First-principles data

## Hf on Ga's site with added H near the interface of amorphous Al2O3 on β-Ga2O3(-201), 2.3 Å inside β-phase Ga2O3 from interface #1
r2SCAN results
remark: one site in one model; its depth differs with its charge; not checked against measurements
binding energy (positive if bound) relative to interstitial H 4.3 Å into the β-Ga2O3 (Fermi level at the VBM of β-Ga2O3): -0.06 eV
binding energy (positive if bound) relative to interstitial H 4.3 Å into the β-Ga2O3 (Fermi level at mid-gap of β-Ga2O3): -0.06 eV
binding energy (positive if bound) relative to interstitial H 4.3 Å into the β-Ga2O3 (Fermi level at the CBM of β-Ga2O3): -0.06 eV